First-principles data

amorphous Ga-Zn mixed oxide with a molar Ga-to-Zn ratio of 1:5, Zn atom (bonded to 4 O; 3.89 Å from the defect) at an O vacancy holding two H (charge 0; as two H on metals; the missing O was bonded to 1 Ga and 3 Zn; nearest metals Ga at 1.6 Å, Zn at 2.1 Å, Zn at 2.2 Å, Zn at 3.0 Å and Zn at 3.5 Å) by r²SCAN (remark: not checked against measurements; a learned potential made the glass; includes a lasting rearrangement of the glass; with the core hole its sign may differ) → initial-state chemical shift of the Zn 1s binding energy from its mean in the defect-free film -0.24 eV, change in the atom's initial-state Zn 1s binding energy on introducing the defect 0.07 eV
amorphous In-Zn mixed oxide with a molar In-to-Zn ratio of 1:5, Zn atom (bonded to 4 O; to 5 O without the defect; 2.95 Å from the defect) at an O vacancy holding one H (charge -1; as H on metal; the missing O was bonded to 2 In and 1 Zn; nearest metals In at 1.7 Å, Zn at 1.8 Å, In at 2.6 Å, Zn at 2.8 Å and In at 3.0 Å) by r²SCAN (remark: not checked against measurements; a learned potential made the glass; it may ionize in a larger cell; metals trap two of the electrons, and in HSE06 such forms are almost never as stable as charge +1; without the cell's charged background, about 0.2 eV higher per unit of positive charge; with the core hole its sign may differ) → initial-state chemical shift of the Zn 1s binding energy from its mean in the defect-free film -0.51 eV, change in the atom's initial-state Zn 1s binding energy on introducing the defect -0.03 eV
a-In–Ga–Zn–O with cation ratio In:Ga:Zn = 2:1:3, Zn atom (bonded to 4 O; 3.13 Å from the defect) at an O vacancy (charge +2; the missing O was bonded to 2 In and 1 Zn; nearest metals Zn at 2.1 Å, In at 2.4 Å, In at 2.8 Å, Zn at 3.1 Å and Zn at 3.1 Å) by r²SCAN (remark: not checked against measurements; a learned potential made the glass; includes a lasting rearrangement of the glass; without the cell's charged background, about 0.2 eV higher per unit of positive charge; with the core hole its sign may differ) → initial-state chemical shift of the Zn 1s binding energy from its mean in the defect-free film 0.00 eV, change in the atom's initial-state Zn 1s binding energy on introducing the defect 0.17 eV
a-In–Ga–Zn–O with cation ratio In:Ga:Zn = 1:3:6, Zn atom (bonded to 4 O; 2.53 Å from the defect) at an O vacancy holding two H (charge +2; as one H on metal and a hydroxyl; the missing O was bonded to 2 Ga and 1 Zn; nearest metals Ga at 1.8 Å, Ga at 1.9 Å, Zn at 2.6 Å, Zn at 3.2 Å and Ga at 3.4 Å) by r²SCAN (remark: not checked against measurements; a learned potential made the glass; without the cell's charged background, about 0.2 eV higher per unit of positive charge; with the core hole its sign may differ) → initial-state chemical shift of the Zn 1s binding energy from its mean in the defect-free film 0.09 eV, change in the atom's initial-state Zn 1s binding energy on introducing the defect 0.61 eV
amorphous In-Zn mixed oxide with a molar In-to-Zn ratio of 1:2, Zn atom (bonded to 3 O; to 4 O without the defect; 2.74 Å from the defect) at interstitial H (charge -1; as a hydroxyl; nearest metals Zn at 2.2 Å, In at 2.5 Å, Zn at 2.5 Å, Zn at 2.6 Å and Zn at 2.7 Å) by r²SCAN (remark: not checked against measurements; a learned potential made the glass; it may ionize in a larger cell; metals trap two of the electrons, and in HSE06 such forms are almost never as stable as charge +1; includes a lasting rearrangement of the glass; without the cell's charged background, about 0.2 eV higher per unit of positive charge; with the core hole its sign may differ) → initial-state chemical shift of the Zn 1s binding energy from its mean in the defect-free film 0.44 eV, change in the atom's initial-state Zn 1s binding energy on introducing the defect 0.46 eV
amorphous In-Ga-Zn oxide (In:Ga:Zn = 1:1:2), Zn atom (bonded to 4 O; 3.21 Å from the defect) at an O vacancy holding one H (charge -1; as H on metal; the missing O was bonded to 1 In, 1 Ga and 1 Zn; nearest metals Ga at 1.7 Å, In at 2.2 Å, Zn at 2.4 Å, Zn at 3.1 Å and Zn at 3.2 Å) by r²SCAN (remark: not checked against measurements; a learned potential made the glass; it may ionize in a larger cell; metals trap two of the electrons, and in HSE06 such forms are almost never as stable as charge +1; without the cell's charged background, about 0.2 eV higher per unit of positive charge; with the core hole its sign may differ) → initial-state chemical shift of the Zn 1s binding energy from its mean in the defect-free film -0.44 eV, change in the atom's initial-state Zn 1s binding energy on introducing the defect -0.07 eV
amorphous Ga-Zn mixed oxide with a molar Ga-to-Zn ratio of 1:2, Zn atom (bonded to 4 O; to 5 O without the defect; 2.38 Å from the defect) at an O vacancy (charge 0; the missing O was bonded to 1 Ga and 3 Zn; nearest metals Zn at 1.4 Å, Ga at 1.7 Å, Zn at 1.9 Å, Zn at 2.4 Å and Zn at 3.4 Å) by r²SCAN (remark: not checked against measurements; a learned potential made the glass; with the core hole its sign may differ) → initial-state chemical shift of the Zn 1s binding energy from its mean in the defect-free film 0.07 eV, change in the atom's initial-state Zn 1s binding energy on introducing the defect 0.59 eV
amorphous In-Zn mixed oxide with a molar In-to-Zn ratio of 2:1, Zn atom (bonded to 4 O; 3.84 Å from the defect) at an O vacancy with one H 2.8 Å away (charge -1; as H on metal; the missing O was bonded to 3 In; the metals nearest to the vacant site are In at 1.4 Å, Zn at 2.0 Å, Zn at 2.4 Å, In at 2.5 Å and Zn at 3.2 Å) by r²SCAN (remark: not checked against measurements; a learned potential made the glass; the structure isn't a minimum in HSE06; it may ionize in a larger cell; metals trap two of the electrons, and in HSE06 such forms are almost never as stable as charge +1; without the cell's charged background, about 0.2 eV higher per unit of positive charge; with the core hole its sign may differ) → initial-state chemical shift of the Zn 1s binding energy from its mean in the defect-free film 0.27 eV, change in the atom's initial-state Zn 1s binding energy on introducing the defect -0.03 eV